compound, space group, system, functional, remark, segregation energy at the site closest to the fault plane (negative = bound) [eV], "E_seg at the most stable site near the fault, negative for binding [eV]"
hexagonal Ti, P6_3/mmc, Cu on Ti's site at the top of the slip by 1/3[-12-10] on (10-10), RPBE on r²SCAN geometries, not checked against measurements, 0.209, -0.220